First-principles data

When Co2La3Ge4 (space group C2/m) is calculated with r2SCAN, the plasma frequency is 1.49 eV, the rms Fermi velocity is 1.83 ×10⁵ m/s, the resistivity times mean free path is 45.2 ×10⁻¹⁶ Ω m², the lowest plasma frequency is 1.38 eV, the highest plasma frequency is 1.56 eV and the resistivity times mean free path along best axis is 39.9 ×10⁻¹⁶ Ω m².